First-principles data

| crystal | system | functional | remark | stable charge state at the VBM of GaN [e] | stable charge state at the CBM of GaN [e] |
|---|---|---|---|---|---|
| N on O's site near the interface of Al2O3 on GaN(0001) | 4.6 Å into the amorphous Al2O3 from interface 2, the N face, (000-1), of GaN against Al2O3, at a site bonded to 3 Al | HSE06 | one site in one model; shallow levels aren't counted | 1 | -1 |
| an N vacancy near the interface of Si3N4 on GaN(1-100) | 0.5 Å into the GaN from interface 2, at a site bonded to 3 Ga + 1 Si | TASK | one site in one model; shallow levels aren't counted; includes a wider rearrangement of the stack | 3 | -1 |
| near-interface H_i at the GaN(0001)/Al<sub>2</sub>SiO<sub>5</sub> interface | 2.4 Å into the GaN from interface 2, the N face, (000-1), of GaN against Al2SiO5, bonded to 1 Ga + 1 N at charge +1, bonded to 2 Ga at charge -1 | HISS | one site in one model; shallow levels aren't counted | 1 | -1 |
| V_Ga close to the coherent Al<sub>0.5</sub>Ga<sub>0.5</sub>N/GaN(0001) heterointerface, Al<sub>0.5</sub>Ga<sub>0.5</sub>N strained to GaN | GaN (0001) Ga-face against Al<sub>0.5</sub>Ga<sub>0.5</sub>N, interface 1, 6.2 Å into GaN, site bonded to 4 N | HISS | one site in one model; shallow levels aren't counted; the defect moves or rebonds away from this site; a broken-symmetry spin state | 4 | -3 |
| Se at the site of a nitrogen dangling bond with three Ga neighbours, near the interface of SiO<sub>2</sub> grown on the polar faces of GaN | 1.1 Å deep in GaN, interface 2, N-face (000-1) GaN/SiO<sub>2</sub> | HSE06 | one site in one model; shallow levels aren't counted; its depth differs with its charge | 2 | 0.00 |
| a Ga vacancy with added 2 H near the interface of pseudomorphic Al0.25Ga0.75N on GaN(0001) | 4.2 Å into the Al0.25Ga0.75N from interface 1, the Ga face, (0001), of GaN against Al0.25Ga0.75N | HISS | one site in one model; shallow levels aren't counted; a broken-symmetry spin state | 1 | -1 |